Cu2HgS2Se2Si [C2], vanadium dopant on a Si site, 1 in 4 by DFT (LDA) (remark: doubtful: the moment doesn't fit the electron count, so bands are partly filled on this k-mesh) => net spin moment of the cell 0.778 μB, largest spin moment on one atom 0.793 μB
O3V [C2/m], P dopant on an O site (site 3 of 6), 8.33% P by rVV10 => net spin moment of the cell 3 μB, largest spin moment on one atom 0.953 μB
As7GaIn7P [P1] by r²SCANh+SOC => calculated widest gap near the Fermi level 0.621 eV, calculated gap between filled and empty levels 0.621 eV
Hg7Se2Te5 [Cm], neutral Se vacancy (site 1 of 2), 42-atom cell, from the pure elements by rMS-RPBEl (remark: doubtful: it includes the strain energy of another functional's geometry) => formation energy 0.93 eV
Ca4CdSi2Zn [P4/mmm] by DFT-r2SCAN => energy of mixing from Ca2ZnSi and Ca2CdSi in the Fm-3m structure 0.826 meV/atom
AlPd8 (001) surface [I4/mmm], 3.9 Å film by DFT-HSE06 => work function 4.81 eV
Al2Ga5InN8 [P-4m2], Si dopant on a N site (next to 1 Al and 3 Ga), 1 in 16 by DFT-PBEsol => substitution energy 5.30 eV
L12 MnPt3 [Pm-3m] by r²SCAN+rVV10 (remark: doubtful) => spin polarisation near the Fermi level 11.57 %
AgInSe2 [R3m], (11-20) surface, 6.5 Å film by r²SCAN+D3(BJ) => calculated band gap 0.99 eV; vs experiment: bulk AgInSe2 (chalcopyrite, I-42d): band gap 1.2 eV (298 K)
Cu7Sc3Zn2 [R-3m] by MACE-MPA-0 (machine-learned potential) => bulk modulus 103 GPa
Ba3InO [R-3m] by DFT-r2SCAN => density of states within about 0.4 eV of the Fermi level 0.750 states/eV per atom
AlGaScZn [Pmmm], neutral Sc vacancy, 32-atom cell, from the pure elements by DFT-r2SCAN => formation energy 2.85 eV
Co8Ta3Ti [P-4m2], vanadium dopant on a Ta site (next to 12 Co and 4 Ta), 1 in 6 by DFT-r2SCAN => substitution energy -0.04 eV
C2SSbZr4 [P-6m2], Sc dopant on a Zr site (site 1 of 2), 1 in 16 by r²SCAN+rVV10+SOC => substitution energy -0.11 eV
Hf5N5Ti (100) surface [C2/m], 4.7 Å film by DFT-PBEsol => density of states within about 0.2 eV of the Fermi level 0.684 states/eV per atom
CoSiZr (001) surface [Pnma], 14.1 Å film by DFT-r2SCAN => density of states within about 0.2 eV of the Fermi level 0.775 states/eV per atom